crystal	case	functional	smallest distance between an fluorine atom and any molybdenum atom [Å]	fluorine solute charge by Bader partitioning [e]	additional expansion perpendicular to the boundary plane vs. the clean boundary [Å]
fluorine-containing Σ = 7 (321)[-111] symmetrical tilt boundary in body-centred cubic Mo	interstitially segregated, 2.69 solute atoms per square nanometre	DFT-r2SCAN	2.16	-0.82	0.22